Computed values

2H-carborundum, +4.5% equibiaxial strain in (10-10), other strain components zero by DFT-PBE -> energy relative to the unstrained structure 66.88 meV per atom, mean in-plane normal stress in the tension-positive convention 20.89 GPa
zinc-blende cadmium(II) sulfide in F-43m, +1.2% [111] uniaxial strain by PBE+D4 -> energy relative to the unstrained structure 0.733 meV per atom, uniaxial stress (+ tensile, − compressive) 0.777 GPa
AlBN2 in R3m, +1.6% equibiaxial strain in (0001), other strain components zero by optB88-vdW -> energy relative to the unstrained structure 7.395 meV per atom, mean in-plane normal stress in the tension-positive convention 8.594 GPa
fluorite cadmium difluoride in Fm-3m, (001) in-plane biaxial strain of +1.5% by DFT-PBEsol -> energy relative to the unstrained structure 2.987 meV per atom, mean in-plane normal stress in the tension-positive convention 2.916 GPa
cubic boron monoarsenide, +2.4% [001] uniaxial strain by DFT (r2SCAN) -> energy relative to the unstrained structure 6.284 meV per atom, uniaxial stress (+ tensile, − compressive) 6.384 GPa
cubic zinc monoselenide, (001) in-plane biaxial strain of -0.8% by SevenNet-0 (machine-learned potential) -> energy relative to the unstrained structure 0.572 meV per atom, mean in-plane normal stress in the tension-positive convention -0.487 GPa
BInPSb in R3m, +3% equibiaxial strain in (0001), other strain components zero by PET-OMat-S (machine-learned potential) -> energy relative to the unstrained structure 18.67 meV per atom, mean in-plane normal stress in the tension-positive convention 4.150 GPa
Zn2STe in P3m1, -3% biaxial strain in the (0001) plane, other dimensions held by Stillinger-Weber (force field) -> energy relative to the unstrained structure 41.91 meV per atom, mean in-plane normal stress in the tension-positive convention -10.22 GPa
fcc iridium in Fm-3m, (001) in-plane biaxial strain of +3% by GFN1-xTB (tight binding) -> energy relative to the unstrained structure 30.19 meV per atom, mean in-plane normal stress in the tension-positive convention 9.854 GPa
hexagonal trilithium phosphide in P63/mmc, +2% equibiaxial strain in (11-20), other strain components zero by PET-MAD-S 1.6+D3(BJ) (machine-learned potential) -> energy relative to the unstrained structure 3.923 meV per atom, mean in-plane normal stress in the tension-positive convention 2.115 GPa
MgO2Zn in P3m1, +3% [0001] uniaxial strain by DFT (r2SCAN) -> energy relative to the unstrained structure 4.349 meV per atom, uniaxial stress (+ tensile, − compressive) 4.101 GPa
ε-titanium(II) hydride, +2.25% [001]/[110] shear strain by PET-OMAD-S (machine-learned potential) -> energy relative to the unstrained structure 0.312 meV per atom, shearing stress (τ) 0.598 GPa
CdMgS2 in P-4m2, (001) in-plane biaxial strain of +3% by PET-OMAD-S (machine-learned potential) -> energy relative to the unstrained structure 5.630 meV per atom, mean in-plane normal stress in the tension-positive convention 1.276 GPa
B2 CoAl in Pm-3m, -1.5% biaxial strain in the (001) plane, other dimensions held by PET-OMAD-S (machine-learned potential) -> energy relative to the unstrained structure 6.776 meV per atom, mean in-plane normal stress in the tension-positive convention -6.648 GPa
L1₁-ordered CuPt, (0001) in-plane biaxial strain of +3% by PET-MAD-S 1.6 (machine-learned potential) -> energy relative to the unstrained structure 23.68 meV per atom, mean in-plane normal stress in the tension-positive convention 8.920 GPa
face-centered cubic platinum, (001) in-plane biaxial strain of +1.2% by GFN1-xTB (tight binding) -> energy relative to the unstrained structure 0.411 meV per atom, mean in-plane normal stress in the tension-positive convention 0.284 GPa
calcium carbodiimide in R-3m, (0001) in-plane biaxial strain of +0.75% by WC -> energy relative to the unstrained structure 0.552 meV per atom, mean in-plane normal stress in the tension-positive convention 0.816 GPa
rock-salt NbC in Fm-3m, +3% biaxial strain in the (001) plane by MEAM (force field) -> energy relative to the unstrained structure 34.57 meV per atom, mean in-plane normal stress in the tension-positive convention 14.60 GPa
bcc elemental tantalum, (001) in-plane biaxial strain of -0.75% by EAM (force field) -> energy relative to the unstrained structure 1.425 meV per atom, mean in-plane normal stress in the tension-positive convention -1.679 GPa
cubic zinc(II) sulfide, +1.5% [111] uniaxial strain by DFT-PBE -> energy relative to the unstrained structure 1.538 meV per atom, uniaxial stress (+ tensile, − compressive) 1.682 GPa
zinc-blende BeSe in F-43m, -1.5% biaxial strain in the (001) plane by GFN1-xTB (tight binding) -> energy relative to the unstrained structure 4.146 meV per atom, mean in-plane normal stress in the tension-positive convention -2.663 GPa
cristobalite-type BAsO4 in I-4, +0.5% biaxial strain in the (001) plane by PBE+D3(BJ) -> energy relative to the unstrained structure 0.040 meV per atom, mean in-plane normal stress in the tension-positive convention 0.320 GPa
B2NP in P3m1, +5.4% [11-20]/[1-100] shear strain by GFN1-xTB (tight binding) -> energy relative to the unstrained structure 14.11 meV per atom, shearing stress (τ) 9.156 GPa
cubic zinc telluride, (001) in-plane biaxial strain of -2.4% by PET-MAD-S 1.6+D3(BJ) (machine-learned potential) -> energy relative to the unstrained structure 6.658 meV per atom, mean in-plane normal stress in the tension-positive convention -1.598 GPa
lead titanium oxide in P4mm, (001) in-plane biaxial strain of +1% by optB88-vdW -> energy relative to the unstrained structure 1.169 meV per atom, mean in-plane normal stress in the tension-positive convention 1.404 GPa
Al2PAs in P3m1, -2.4% biaxial strain in the (11-20) plane by PET-OMat-S+D3(BJ) (machine-learned potential) -> energy relative to the unstrained structure 11.85 meV per atom, mean in-plane normal stress in the tension-positive convention -3.599 GPa
GeSi in P-6m2, (10-10) in-plane biaxial strain of -3.6% by BLYP -> energy relative to the unstrained structure 31.52 meV per atom, mean in-plane normal stress in the tension-positive convention -6.340 GPa
CdI2-type palladium ditelluride, (0001) in-plane biaxial strain of +1.2% by PET-MAD-S 1.6 (machine-learned potential) -> energy relative to the unstrained structure 2.371 meV per atom, mean in-plane normal stress in the tension-positive convention 1.240 GPa
ZrO2 in P42/nmc, +2% uniaxial strain along [110] by DFT-PBEsol -> energy relative to the unstrained structure 5.545 meV per atom, uniaxial stress (+ tensile, − compressive) 8.300 GPa
NaPF6 in Fm-3m, +3% biaxial strain in the (001) plane by vdW-DF-C09 -> energy relative to the unstrained structure 6.627 meV per atom, mean in-plane normal stress in the tension-positive convention 2.221 GPa
cubic SrF2 in Fm-3m, -2.4% biaxial strain in the (001) plane by DFT (r2SCAN) -> energy relative to the unstrained structure 8.951 meV per atom, mean in-plane normal stress in the tension-positive convention -3.495 GPa
cadmium metaarsenate in P-31m, +0.75% [0001] uniaxial strain by DFT-PBEsol -> energy relative to the unstrained structure 0.200 meV per atom, uniaxial stress (+ tensile, − compressive) 1.055 GPa